PET-OMat-S (machine-learned potential) predicts that cubic GaMn (space group No. 198) has an average volume per atom of 14.0 Å³/atom. DFT-LDA predicts that monoclinic Sr₉PN₅ (space group No. 8) (remark: doubtful: it includes the strain energy of another functional's geometry) has a mixing energy relative to Sr₃N₂ and Sr₃P₂ in the C2/m structure of 28.18 meV per atom. HSE06 hybrid DFT predicts that tetragonal LuNaO₂ (space group No. 141) has a calculated direct band gap of 5.731 eV. PBEsol+U predicts that tetragonal CuK₄TlO₂S (space group No. 123) (remark: doubtful) has a directionally averaged hole effective mass (harmonic mean) of 3.130 m₀. LAK gives 2H-NbS2 (space group P63/mmc) (+4.5% shear strain between [1-100] and [0001]) a density of states within about 0.2 eV of the Fermi energy of 0.894 states/eV per atom. DFT-LDA gives tetragonal WCrSb₄ (space group No. 97) a total magnetic moment per atom of 0.36 μB/atom. PET-OMat-S (machine-learned potential) predicts that C49 zirconium disilicide (+3% uniaxial strain along [100]) (remark: without LO-TO splitting) has an ω_max(Γ) of 411 cm⁻¹. HSE06 hybrid DFT predicts that trigonal GaZnRbBr₆ (space group No. 149) has an effective mass of electrons of 0.59 m₀. BEEF-vdW predicts that orthorhombic MoSiB₄ (space group No. 71) (on the lattice of MoAlB4) has a density of states within about 0.2 eV of the Fermi energy of 0.275 states/eV per atom. PET-OMat-S (machine-learned potential) gives tetragonal CdNi₅ (space group No. 123) an average volume per atom of 12.2 Å³/atom. DD-r²SCANH+SOC gives Sn6SiO8 (space group F-43m) a calculated band gap Eg of 2.80 eV. DFT (PBEsol) predicts that orthorhombic diantimony pentoxide (Sb₂O₅) (space group No. 43) (+1% biaxial strain in the (001) plane) has an εs of 10.3. Experimentally, Sb2O5 (phase not stated) has a static permittivity of 20 (anodic passive film on the metal). DFT (PBEsol) predicts that ScPdGe (space group P-62m) has an E_form of -1.00 eV atom⁻¹. DFT (PBEsol) predicts that tetragonal HgCaF₄ (space group No. 123) (remark: doubtful) has a directionally averaged hole effective mass (harmonic mean) of 4.721 m₀. r2SCAN meta-GGA predicts that Sr2BiInS5 (space group Cmc21) has an E_form of -1.47 eV atom⁻¹. optB88-vdW predicts that monoclinic ordered Ti₀.₅Zr₀.₅S₁.₅Se₀.₅ (space group No. 8) (remark: doubtful: it includes the strain energy of another functional's geometry) has an E_form of -1.64 eV atom⁻¹.